Simulation summary

crystal  symmetry  case  method  result
Mo2SSe2Te  P3m1  Br substituting for Se (site 2 of 2), 25% Br  rev-vdW-DF2  unit-cell parameter a 3.322 Å; c-axis length 13.32 Å; average nearest-neighbor distance at the 3-coordinate dopant site 2.711 Å; change in cell volume per atom 1.370 %
orthorhombic WRuO₄  Cmmm, orthorhombic  (100) slab, film 6.8 angstroms in thickness  DFT (PBEsol)  surface energy per unit area 1.27 J m-2